Calculated properties

VCu3Ba2S6 in C2/c by r2SCAN shifted to the HSE06 gap → refractive index at long wavelengths 2.76, electronic permittivity 7.62, refractive index at 589 nm 3.21, birefringence at long wavelengths 0.222, birefringence at 589 nm 0.357, onset of direct absorption at 1 per μm 1.72 eV
Rh3MnSc2 in P-3m1 by DFT (r2SCAN) (remark: metallic, and in good metals electrons carry most of the heat) → bulk over shear modulus 2.21, longitudinal sound speed 5.60 km/s, transverse sound speed 2.98 km/s, mean sound speed 3.33 km/s, Debye temperature 396 K, minimum lattice thermal conductivity 1.0 W/(m K)
NiLaSb in P63mc by hybrid DFT (HSE06) → theoretical band gap with spin-orbit coupling 0.00 eV
UNiTlTe3 in Cmcm by r2SCAN+rVV10 → volume 30 Å³/atom